bare β-Si3N4(0001), surface N atom (bonded to H and 2 Si; donating an H bond to O; 0.3 Å below the adsorbate-free surface's top heavy atom) beside reacted acetylacetone (enol) (split into C5H7O2 (on N and Si) and H (on N)), coverage 0.67 per nm² / PBEsol ΔSCF on r²SCAN+rVV10 geometries (remark: its lab check passed, but had no case like this; the surface is metastable, as it has a lower form; other products may be lower) / N 1s XPS binding energy referred to the vacuum level of the surface before adsorption and calibrated to a single measured peak: 403.23 eV / binding energy offset of the nitrogen 1s photoemission peak from the substrate's own peak: 0.42 eV
OH-terminated amorphous SiO2 (4.1 OH nm⁻²), N atom (in a molecule with no bond to the surface; bonded to H, C and Si) of intact adsorbed SiH2(NHtBu)2, surface concentration Γ = 0.69 nm⁻² / PBEsol ΔSCF on r²SCAN+rVV10 geometries (remark: its lab check passed, but had no case like this; one small patch, and a learned potential made the glass; the surface is metastable, as it has a lower form) / N 1s XPS binding energy referred to the vacuum level of the surface before adsorption and calibrated to a single measured peak: 403.46 eV
hydroxylated monoclinic HfO2(-111), with 2.3 terminal OH and 2.3 bridging OH per nm², N atom (bonded to H, C and Si, and to Hf of the surface; one of 2 alike) of intact adsorbed SiH2(NHtBu)2, coverage 0.76 per nm² / r²SCAN ΔSCF on r²SCAN+rVV10 geometries (remark: its lab check passed, but had no case like this) / N 1s XPS binding energy referred to the vacuum level of the surface before adsorption and calibrated to a single measured peak: 402.70 eV
Ru(0001), with a quarter layer of O in hcp hollows (2×2), N atom (bonded to 2 C and Zr, and to Ru of the surface) of intact adsorbed ZrCp(NMe2)3, coverage 0.99 per nm² / RPBE ΔSCF on r²SCAN+rVV10 geometries (remark: its lab check passed, but had no case like this) / binding energy Eb of the nitrogen 1s level with respect to the Fermi energy after calibration to one experimental line: 398.00 eV